Calculations on the reaction C4H12NOSi* + H* → C4H13NOSi at a full inhibitor layer of bis(dimethylamino)dimethylsilane (bound by SiMe2(NMe2)2 + H* → SiC4H12N* + C2H7N; 2.1 per nm²) on OH-terminated amorphous SiO2 (4.1 OH nm⁻²) (1.45 nm² of surface per supercell) with transition-state theory on optB88-vdW//r²SCAN+rVV10 (remark: r2SCAN+rVV10 missed its lab check on layers' densities and losses; one patch of a glass that a learned potential made; the adsorbed product is no minimum; the slab has a lower form) yield an Arrhenius activation energy for desorption of the gaseous product at 250 °C of 0.71 eV and a log10 of the first-order rate constant for desorption of the gaseous product in s⁻¹ at 250 °C of 11.0.

Calculations on the reaction MoOF5* + H2 → MoHOF4* + HF on amorphous HfO2 with 6.7 OH per nm², carrying the product of MoF6 → MoF5* + F* (with one of the surface's O pulled off it and onto the Mo in the product's settled form) (1.19 nm² cell, gas at 10 Pa) with transition-state theory on rev-vdW-DF2//r²SCAN+rVV10 (remark: not checked against measurements; one patch of a glass that a learned potential made; the precursor's own reaction is doubtful; with estimated vibrations) yield an Arrhenius activation energy for desorption of the gaseous product at 250 °C of 0.54 eV and a log10 of the first-order rate constant for desorption of the gaseous product in s⁻¹ at 250 °C of 10.7.

Calculations on the reaction NH2* + CF3C2H4SH → C3H4F3S* + NH3 on a-Si3N4 slab terminated by NH2 (4.3 nm⁻²) and NH (4.3 nm⁻²) (1.16 nm² slab cell, gas phase at 10 Pa) with transition-state theory on rev-vdW-DF2//r²SCAN+rVV10 (remark: not checked against measurements; its edge-sharing tetrahedra may be unusually reactive; one patch of a glass that a learned potential made; the slab has a lower form) yield an Arrhenius activation energy for desorption of the gaseous product at 250 °C of 0.40 eV and a log10 of the first-order rate constant for desorption of the gaseous product in s⁻¹ at 250 °C of 10.9.

With transition-state theory on r²SCAN+rVV10, we obtain for the reaction C2H3O2* + H2O → AcOH + OH* at a full inhibitor layer of acetic acid (bound by AcOH + OH* → C2H3O2* + H2O; 5.4 per nm²) on OH-terminated amorphous Al2O3 (7.2 OH nm⁻²) (1.11 nm² slab cell, gas phase at 10 Pa) (remark: this method missed its lab check on layers' densities and losses; one patch of a glass that a learned potential made; the slab has a lower form; with estimated vibrations) an Arrhenius activation energy for desorption of the gaseous product at 250 °C of 0.76 eV, a log₁₀ of the Arrhenius prefactor for desorption of the gaseous reaction product, in s⁻¹, at 250 °C of 19.1 and a log10 of the first-order rate constant for desorption of the gaseous product in s⁻¹ at 250 °C of 11.7.